Simulation summary

When an O atom (bonded to 1 Ga and 2 Zn; 3.56 Å from the defect) at interstitial H (charge +1; as a hydroxyl; nearest metals Ga at 2.3 Å, Zn at 2.3 Å, Ga at 2.6 Å, Ga at 2.7 Å and Ga at 2.8 Å) in amorphous gallium-zinc oxide (5:1 Ga:Zn) is calculated with r²SCAN (remark: not checked against measurements; a learned potential made the glass; includes a lasting rearrangement of the glass; without the cell's charged background, about 0.2 eV higher per unit of positive charge; with the core hole its sign may differ), the initial-state O 1s binding energy relative to the average for oxygen in the defect-free film is -0.48 eV and the initial-state oxygen 1s core-electron binding energy minus that of the same atom without the defect is -0.09 eV.
We ran r²SCAN on an O atom (bonded to 2 In and 1 Ga; 2.96 Å from the defect) at an O vacancy with one H 3.5 Å away (charge -1; as H on metal; the missing O was bonded to 3 In and 1 Zn; the metals nearest to the vacant site are Zn at 1.5 Å, Zn at 1.7 Å, Zn at 1.8 Å, Zn at 2.4 Å and Zn at 3.2 Å) in a-InGaZnO₄ (remark: not checked against measurements; a learned potential made the glass; metals trap two of the electrons, and in HSE06 such forms are almost never as stable as charge +1; includes a lasting rearrangement of the glass; without the cell's charged background, about 0.2 eV higher per unit of positive charge; with the core hole its sign may differ) and found that its initial-state O 1s binding energy relative to the average for oxygen in the defect-free film is 0.12 eV and its initial-state oxygen 1s core-electron binding energy minus that of the same atom without the defect is 0.29 eV.
When an O atom (bonded to 1 Ga and 3 Zn; 3.02 Å from the defect) at an O vacancy holding one H (charge +1; as H on metal; the missing O was bonded to 1 Ga and 2 Zn; nearest metals Ga at 1.7 Å, Zn at 1.9 Å, Zn at 2.1 Å, Ga at 3.2 Å and Zn at 3.2 Å) in amorphous Ga-Zn oxide (Ga:Zn = 1:5) is calculated with r²SCAN (remark: not checked against measurements; a learned potential made the glass; without the cell's charged background, about 0.2 eV higher per unit of positive charge; with the core hole its sign may differ), the initial-state O 1s binding energy relative to the average for oxygen in the defect-free film is 0.69 eV and the initial-state oxygen 1s core-electron binding energy minus that of the same atom without the defect is 0.37 eV.
We ran r²SCAN on an O atom (bonded to 1 In and 2 Ga; 3.19 Å from the defect) at an O vacancy holding one H (charge -1; as H on metal; the missing O was bonded to 2 Ga; nearest metals Ga at 1.4 Å, Ga at 1.7 Å, Ga at 2.6 Å, In at 2.9 Å and In at 3.5 Å) in amorphous In-Ga oxide (In:Ga = 1:2) (remark: not checked against measurements; a learned potential made the glass; metals trap two of the electrons, and in HSE06 such forms are almost never as stable as charge +1; without the cell's charged background, about 0.2 eV higher per unit of positive charge; with the core hole its sign may differ) and found that its initial-state O 1s binding energy relative to the average for oxygen in the defect-free film is 0.49 eV and its initial-state oxygen 1s core-electron binding energy minus that of the same atom without the defect is 0.02 eV.
When an O atom (bonded to 2 Ga and 1 Zn; 3.68 Å from the defect) at an O vacancy holding two H (charge +2; as one H on metal and a hydroxyl; the missing O was bonded to 1 In, 1 Ga and 1 Zn; nearest metals Zn at 1.9 Å, Ga at 2.1 Å, In at 2.9 Å, Ga at 3.3 Å and Ga at 3.3 Å) in non-crystalline In–Ga–Zn oxide with [In]:[Ga]:[Zn] = 1:2:1 is calculated with r²SCAN (remark: not checked against measurements; a learned potential made the glass; without the cell's charged background, about 0.2 eV higher per unit of positive charge; with the core hole its sign may differ), the initial-state O 1s binding energy relative to the average for oxygen in the defect-free film is 0.04 eV and the initial-state oxygen 1s core-electron binding energy minus that of the same atom without the defect is 0.36 eV.
We ran r²SCAN on an O atom (bonded to 1 Ga and 3 Zn; 3.70 Å from the defect) at interstitial H (charge +1; as a hydroxyl; nearest metals Zn at 2.4 Å, Zn at 2.4 Å, Zn at 2.5 Å, In at 2.8 Å and Ga at 2.8 Å) in non-crystalline In–Ga–Zn oxide with [In]:[Ga]:[Zn] = 1:3:6 (remark: not checked against measurements; a learned potential made the glass; includes a lasting rearrangement of the glass; without the cell's charged background, about 0.2 eV higher per unit of positive charge; with the core hole its sign may differ) and found that its initial-state O 1s binding energy relative to the average for oxygen in the defect-free film is 0.06 eV and its initial-state oxygen 1s core-electron binding energy minus that of the same atom without the defect is 0.17 eV.
When an O atom (bonded to 3 In; 3.11 Å from the defect) at an O vacancy holding two H (charge 0; as two H on metals; the missing O was bonded to 2 In and 1 Zn; nearest metals Zn at 1.9 Å, In at 2.2 Å, In at 2.4 Å, Zn at 3.2 Å and In at 3.4 Å) in amorphous In-Zn oxide (In:Zn = 5:1) is calculated with r²SCAN (remark: not checked against measurements; a learned potential made the glass; the structure isn't a minimum in HSE06; with the core hole its sign may differ), the initial-state O 1s binding energy relative to the average for oxygen in the defect-free film is -0.40 eV and the initial-state oxygen 1s core-electron binding energy minus that of the same atom without the defect is -0.02 eV.
We ran r²SCAN on an O atom (bonded to 1 Ga and 3 Zn; 2.74 Å from the defect) at interstitial H (charge -1; as H on metal; nearest metals Zn at 1.6 Å, Zn at 2.0 Å, Zn at 2.4 Å, Ga at 2.5 Å and Ga at 2.9 Å) in amorphous gallium-zinc oxide (1:2 Ga:Zn) (remark: not checked against measurements; a learned potential made the glass; usually not the lowest form at this charge; includes a lasting rearrangement of the glass; without the cell's charged background, about 0.2 eV higher per unit of positive charge; with the core hole its sign may differ) and found that its initial-state O 1s binding energy relative to the average for oxygen in the defect-free film is 0.41 eV and its initial-state oxygen 1s core-electron binding energy minus that of the same atom without the defect is -0.05 eV.
When an O atom (bonded to 1 In and 2 Ga; 2.49 Å from the defect) at an O vacancy holding one H (charge -1; as H on metal; the missing O was bonded to 1 In and 2 Ga; nearest metals Ga at 1.4 Å, Ga at 1.6 Å, In at 2.4 Å, Ga at 2.8 Å and Ga at 3.4 Å) in amorphous indium-gallium oxide (1:5 In:Ga) is calculated with r²SCAN (remark: not checked against measurements; a learned potential made the glass; metals trap two of the electrons, and in HSE06 such forms are almost never as stable as charge +1; without the cell's charged background, about 0.2 eV higher per unit of positive charge; with the core hole its sign may differ), the initial-state O 1s binding energy relative to the average for oxygen in the defect-free film is -0.52 eV and the initial-state oxygen 1s core-electron binding energy minus that of the same atom without the defect is -0.24 eV.
We ran r²SCAN on an O atom (bonded to 4 Zn; 2.84 Å from the defect) at an O vacancy holding one H (charge +1; as H on metal; the missing O was bonded to 3 In and 1 Zn; nearest metals In at 2.0 Å, Zn at 2.2 Å, In at 2.2 Å, In at 2.7 Å and Zn at 3.3 Å) in amorphous indium-zinc oxide (2:1 In:Zn) (remark: not checked against measurements; a learned potential made the glass; without the cell's charged background, about 0.2 eV higher per unit of positive charge; with the core hole its sign may differ) and found that its initial-state O 1s binding energy relative to the average for oxygen in the defect-free film is -0.19 eV and its initial-state oxygen 1s core-electron binding energy minus that of the same atom without the defect is 0.19 eV.
When an O atom (bonded to 2 In, 1 Ga and 1 Zn; 3.22 Å from the defect) at an O vacancy holding one H (charge +1; as H on metal; the missing O was bonded to 3 In and 1 Zn; nearest metals In at 2.1 Å, In at 2.2 Å, Zn at 2.6 Å, In at 2.7 Å and Zn at 2.9 Å) in non-crystalline In–Ga–Zn oxide with [In]:[Ga]:[Zn] = 3:1:1 is calculated with r²SCAN (remark: not checked against measurements; a learned potential made the glass; without the cell's charged background, about 0.2 eV higher per unit of positive charge; with the core hole its sign may differ), the initial-state O 1s binding energy relative to the average for oxygen in the defect-free film is 0.23 eV and the initial-state oxygen 1s core-electron binding energy minus that of the same atom without the defect is 0.02 eV.
We ran r²SCAN on an O atom (bonded to 1 In and 2 Ga; 2.91 Å from the defect) at an O vacancy with one H 2.3 Å away (charge -1; as H on metal; the missing O was bonded to 4 In; the metals nearest to the vacant site are Ga at 1.6 Å, In at 2.2 Å, In at 2.3 Å, In at 2.6 Å and In at 3.7 Å) in amorphous indium-gallium oxide (3:1 In:Ga) (remark: not checked against measurements; a learned potential made the glass; it may ionize in a larger cell; metals trap two of the electrons, and in HSE06 such forms are almost never as stable as charge +1; without the cell's charged background, about 0.2 eV higher per unit of positive charge; with the core hole its sign may differ) and found that its initial-state O 1s binding energy relative to the average for oxygen in the defect-free film is -0.33 eV and its initial-state oxygen 1s core-electron binding energy minus that of the same atom without the defect is -0.13 eV.
When an O atom (bonded to 3 In and 1 Ga; 3.11 Å from the defect) at interstitial H (charge -1; as a hydroxyl; nearest metals In at 2.4 Å, In at 2.5 Å, In at 2.5 Å, In at 2.6 Å and Ga at 3.0 Å) in amorphous In-Ga oxide (In:Ga = 2:1) is calculated with r²SCAN (remark: not checked against measurements; a learned potential made the glass; metals trap two of the electrons, and in HSE06 such forms are almost never as stable as charge +1; includes a lasting rearrangement of the glass; without the cell's charged background, about 0.2 eV higher per unit of positive charge; with the core hole its sign may differ), the initial-state O 1s binding energy relative to the average for oxygen in the defect-free film is -0.20 eV and the initial-state oxygen 1s core-electron binding energy minus that of the same atom without the defect is -0.27 eV.
We ran r²SCAN on an O atom (bonded to 1 In and 2 Ga; 2.92 Å from the defect) at interstitial H (charge -1; as H on metal; nearest metals Ga at 1.7 Å, In at 2.1 Å, In at 2.1 Å, In at 2.9 Å and Ga at 3.2 Å) in non-crystalline In–Ga–Zn oxide with [In]:[Ga]:[Zn] = 3:2:1 (remark: not checked against measurements; a learned potential made the glass; usually not the lowest form at this charge; without the cell's charged background, about 0.2 eV higher per unit of positive charge; with the core hole its sign may differ) and found that its initial-state O 1s binding energy relative to the average for oxygen in the defect-free film is 0.32 eV and its initial-state oxygen 1s core-electron binding energy minus that of the same atom without the defect is -0.07 eV.
When interstitial H (charge +1) in amorphous indium-zinc oxide (1:3 In:Zn) is calculated with r²SCAN (remark: not checked against measurements; a learned potential made the glass; without the cell's charged background, about 0.2 eV higher per unit of positive charge; with the core hole its sign may differ; some sites include a lasting rearrangement of the glass), the average over 31 defect sites of the mean initial-state O 1s core-level binding-energy shift of non-hydroxyl O atoms within 4 Å of the defect, relative to the same atoms without the defect is 0.08 eV, the initial-state ΔEB(O 1s) (mean for non-hydroxyl O within 4 Å of the defect, referenced to the same atoms in the defect-free cell, lowest of 31 sites) is -0.11 eV and the defect-induced change in the average initial-state 1s binding energy of the same non-hydroxyl oxygen atoms within 4 Å of the defect (maximum across 31 sites) is 0.21 eV.
When an O atom (of a hydroxyl; neighbours Ga at 1.90 Å (which has 5 O), In at 2.22 Å (6 O), In at 2.54 Å (4 O); H at 0.977 Å; 0.98 Å from the defect) at interstitial H (charge -1; as a hydroxyl; nearest metals Ga at 2.3 Å, In at 2.7 Å, In at 2.8 Å, In at 3.1 Å and Ga at 3.2 Å) in non-crystalline In–Ga–Zn oxide with [In]:[Ga]:[Zn] = 2:3:1 is calculated with r²SCAN (remark: not checked against measurements; a learned potential made the glass; it may ionize in a larger cell; metals trap two of the electrons, and in HSE06 such forms are almost never as stable as charge +1; without the cell's charged background, about 0.2 eV higher per unit of positive charge; with the core hole its sign may differ), the initial-state O 1s binding energy relative to the average for oxygen in the defect-free film is 1.14 eV and the initial-state oxygen 1s core-electron binding energy minus that of the same atom without the defect is 1.52 eV.